First-principles data

HSE06 gives CoNiGeSi3 (R3m) (remark: without LO-TO splitting) a maximum zone-center phonon frequency (no LO-TO splitting) of 387 cm⁻¹.

r2SCAN gives Al₂Co₂Ti (I4/mmm) (remark: doubtful; without LO-TO splitting) a maximum zone-center phonon frequency (no LO-TO splitting) of 342 cm⁻¹.

r2SCAN gives ordered Mg₀.₅Zn₀.₂₅Cd₀.₂₅Se (Cm) (ε_biax = +3% in the (010) plane, all other strains zero) (remark: without LO-TO splitting) a maximum zone-center phonon frequency (no LO-TO splitting) of 275 cm⁻¹.

PET-MAD-S 1.6 (machine-learned potential) gives Al₂RuW (Cmcm) (remark: without LO-TO splitting) a maximum zone-center phonon frequency (no LO-TO splitting) of 383 cm⁻¹.